DFT results

When trigonal NaK3Te2O6 (#147) is calculated with PBEsol, the effective mass of electrons is 1.17 m_0.